Within PBEsol on HSE06 geometries, an O vacancy (charge +1; spin moment 1 μB; 5.5 Å into the amorphous HfO2 from the interface; nearest its centre are Hf at 2.1 Å, Hf at 2.2 Å and O at 2.2 Å) in a stack of amorphous HfO$_2$/amorphous SiO$_2$ heterostructure (remark: atoms' shifts narrowly missed their lab check; one small model of the interface) is found to have a defect-induced initial-state Hf 4f core-level shift for one atom 2.1 Å from the defect center of 0.23 eV, a defect-induced initial-state Hf 4f core-level shift for one atom 2.2 Å from the defect center of 0.13 eV, a defect-induced initial-state O 1s core-level shift for one atom 2.2 Å from the defect center of 0.42 eV, a defect-induced initial-state Hf 4f core-level shift for one atom 2.4 Å from the defect center of 0.10 eV, a defect-induced initial-state O 1s core-level shift for one atom 2.5 Å from the defect center of 0.33 eV and a defect-induced initial-state O 1s core-level shift for one atom 2.6 Å from the defect center of 0.25 eV.
An O vacancy with added 2 F (charge +2; 0.9 Å into the amorphous HfO2 from the interface; nearest its centre are O at 0.8 Å, Hf at 1.8 Å and F at 1.9 Å) in a stack of amorphous HfO$_2$/amorphous InGaZnO$_4$ heterostructure was studied in PBEsol on HSE06 geometries (remark: atoms' shifts narrowly missed their lab check; one small model of the interface; includes a wider rearrangement of the stack; atoms move off their sites), where its defect-induced initial-state Hf 4f core-level shift for one atom 3.1 Å from the defect center equals 0.30 eV, its defect-induced initial-state O 1s core-level shift for one atom 3.5 Å from the defect center equals -0.19 eV, its defect-induced initial-state O 1s core-level shift for one atom 3.6 Å from the defect center equals 0.74 eV, its defect-induced initial-state O 1s core-level shift for one atom 3.7 Å from the defect center equals 0.13 eV, its defect-induced initial-state Hf 4f core-level shift for one atom 3.8 Å from the defect center equals -0.03 eV and its defect-induced ΔE$_B$(O 1s) (initial state, one atom 4.0 Å from the defect center, lower of 2 distinct values there) equals -0.45 eV.